Calculated properties

Formula; Symmetry; Functional; Remark; Maximum local spin moment [μ_B]
VSr2O3; P-3m1, no. 164; PBEsol; not the ground state; 2.236